Calculated properties

Task: estimate the r2SCAN+rVV10 result for the etch step *In + *OH + HF(g) → *In-F + H2O(g) (HF turning OH into H2O, with its F going to In) on amorphous InGaZnO4 (6.9 OH/nm²) (1.16 nm² slab cell) (remark: one patch of a glass that a learned potential made; the saddle covers only a later part of the step; the surface is metastable, as it has a lower form).
Answer: indium-fluorine distance in the transition-state geometry, for the bond that forms 2.61 Å, oxygen-hydrogen distance in the transition-state geometry, for the bond that forms 1.00 Å, fluorine-hydrogen distance in the transition-state geometry, for the bond that breaks 1.56 Å, oxygen-indium distance in the transition-state geometry, for the bond that breaks 2.22 Å, oxygen-zinc distance in the transition-state geometry, for the bond that breaks 3.53 Å and lower bound on the magnitude of the transition-state imaginary frequency 65 cm-1